Simulation summary

| formula | space group | case | method | remark | result |
|---|---|---|---|---|---|
| TiCoSi | P-62m, #189 | - | SG4 | doubtful: the average over energy may be far from the value at the Fermi level itself, and can even change the other way | density of states N(E) averaged over approximately E_F ± 0.4 eV 0.713 states/eV per atom |
| Pt2PdAl | P4/mbm, #127 | point defect Ga_Al, 1 in 8 | MS-PBEl | - | density of states N(E) averaged over approximately E_F ± 0.4 eV 0.625 states/eV per atom |
| LaCu4Ga6 | P-6m2, #187 | point defect Cd_Ga (12-fold site), 1 in 18 | r²SCAN | - | density of states N(E) averaged over approximately E_F ± 0.4 eV 0.297 states/eV per atom |
| RuNiCu2Al4 | Amm2, #38 | point defect Ni_Ru^0, 32-atom cell | AM05 | - | density of states N(E) averaged over approximately E_F ± 0.4 eV 0.332 states/eV per atom |
| LuY2FeCo8 | R3m, #160 | - | GGA-PBEsol | - | density of states N(E) averaged over approximately E_F ± 0.4 eV 1.274 states/eV per atom; near-E_F spin polarization -48.02 %; largest single-site spin moment (m_max) 2.352 Bohr magnetons; E_mix (ref. LuY2Fe9 and LuY2Co9, both R-3m) -12.82 meV per atom |
| Sr2PdNiAs4 | Pm | - | HSE | - | density of states N(E) averaged over approximately E_F ± 0.4 eV 0.297 states/eV per atom |
| Y6FeSb2 | P-62m, #189 | point defect Sn_Sb, 16.7% Sn | r²SCAN | - | density of states N(E) averaged over approximately E_F ± 0.4 eV 0.722 states/eV per atom; near-E_F spin polarization -0.04 %; total spin moment m_s of the cell 2.258 Bohr magnetons; largest single-site spin moment (m_max) 2.497 Bohr magnetons |
| In2Al2P3Sb | R3m, #160 | point defect As_Sb, 1 in 4 | GGA-PBEsol | - | density of states N(E) averaged over approximately E_F ± 0.4 eV 0.071 states/eV per atom |